Simulation summary

At the r2SCAN meta-GGA level, MgHf12PbGe4C6 (P-6) shows a bulk modulus K of 147 GPa.
According to r2SCAN meta-GGA, tetragonal Cu₄Te₂SI (I-42m) has a bulk modulus K of 61 GPa.
At the r2SCAN meta-GGA level, CaSi4O9 (C2) shows a bulk modulus K of 155 GPa.
At the r²SCAN+rVV10 level, monoclinic Os₂As₂TeSe (P2₁) shows a bulk modulus K of 160 GPa.
According to r²SCAN+rVV10, CsK2SnBS5 (P-1) has a bulk modulus K of 18 GPa.
At the r2SCAN meta-GGA level, rhombohedral Ru₃IrSi₄ (R3) shows a bulk modulus K of 197 GPa.
According to r2SCAN meta-GGA, wurtzite AlSb (P63mc) has a bulk modulus K of 56 GPa. In the lab, AlSb (F-43m) shows a bulk modulus of 56 GPa.
At the r2SCAN meta-GGA level, cubic terbium pyrogermanate (Fd-3m) shows a bulk modulus K of 218 GPa.
According to r²SCAN+U, tetragonal Y₂V₂Si₃O₁₂ (I4₁/acd) has a bulk modulus K of 164 GPa.
At the r2SCAN meta-GGA level, ThPdAuSi2 (I-4m2) shows a bulk modulus K of 149 GPa.
According to r2SCAN meta-GGA, tetragonal LuZnBe(PO₄)F₄ (I-4m2) has a bulk modulus K of 131 GPa.
According to r2SCAN meta-GGA, Mn4CoBi2 (I4/mcm) has a bulk modulus K of 62 GPa.
At the r²SCAN+rVV10 level, orthorhombic BaBi₂Te₄ (Pnma) shows a bulk modulus K of 39 GPa.
According to r2SCAN meta-GGA, cubic Mn₄SnSe₈ (F-43m) has a bulk modulus K of 45 GPa.
According to r²SCAN+rVV10, monoclinic Sc₁₁Ni₈Bi₁₁ (C2) has a bulk modulus K of 90 GPa.
At the r2SCAN meta-GGA level, orthorhombic disilicon dinitride oxide (Aea2) shows a bulk modulus K of 178 GPa.
According to r2SCAN meta-GGA, monoclinic Dy₁₅H₄O₁₅F₁₁ (Cm) has a bulk modulus K of 148 GPa.
According to r2SCAN meta-GGA, orthorhombic IrSi₂ (Cmce) has a bulk modulus K of 214 GPa.
At the r²SCAN+rVV10 level, monoclinic LiBi₄S₇ (C2/m) shows a bulk modulus K of 44 GPa.
According to r²SCAN+rVV10, HgZn2GaAsSe3 (Pmm2) has a bulk modulus K of 65 GPa.
According to r²SCAN+rVV10, hexagonal Ca₂CuGa₂As₃ (P-6m2) has a bulk modulus K of 67 GPa.
At the r2SCAN meta-GGA level, tetragonal NaCuAl₂Si (P4/nmm) shows a bulk modulus K of 54 GPa.
At the r²SCAN+U+rVV10 level, NiV2F12 (R-3) shows a bulk modulus K of 26 GPa.
According to r2SCAN meta-GGA, rhombohedral W₃Mo₃Al₂ (R32) has a bulk modulus K of 251 GPa.
According to r2SCAN meta-GGA, orthorhombic beryllium silicon nitride (Pna2₁) has a bulk modulus K of 235 GPa.
According to r2SCAN meta-GGA, FeNi2Te (Cmcm) has a bulk modulus K of 79 GPa.
According to DFT (PBEsol), cubic Ti₈N₇ (P4₃32) has a bulk modulus K of 258 GPa.
According to r2SCAN meta-GGA, monoclinic Li₄Ca₃Si₂N₆ (C2/m) has a bulk modulus K of 107 GPa.
According to r²SCAN+D4, HfSe5 (Cmcm) has a bulk modulus K of 28 GPa.
According to r2SCAN meta-GGA, LiSrCo25Ni15Al4B12 (R3m) has a bulk modulus K of 212 GPa.
At the r2SCAN meta-GGA level, Zr4CuAl7 (P2/m) shows a bulk modulus K of 124 GPa.
At the r2SCAN meta-GGA level, trigonal BaCaSiO₄ (P3) shows a bulk modulus K of 90 GPa.